Calculated properties

tetragonal Rh2PdIn3Ge4 [I4/mmm], (112) slab by DFT-r2SCAN -> surface energy 0.9 J/m2